DFT results

With LDA, we obtain for a V_Ag× center (site 3 of 4) in intermetallic Ag4Al3 (P1, triclinic) (Al-rich limit, 28-atom supercell) (remark: doubtful: it includes the strain energy of another functional's geometry) a formation energy E_f of 0.92 eV.

Calculations on a neutral U vacancy in UV2 (Fd-3m) (24-atom cell, V-rich) with TM yield a formation energy E_f of 5.50 eV.